1. rhombohedral BiAlO3 (space group R3c), +1% biaxial strain in the (0001) plane: r²SCAN V/N 11.2 Å³ per atom
2. tetragonal Ti2HfCN2 (space group I4/mmm), uniaxial strain ε = -4.5% along [001]: MACE-MPA-0 (machine-learned potential) V/N 10.3 Å³ per atom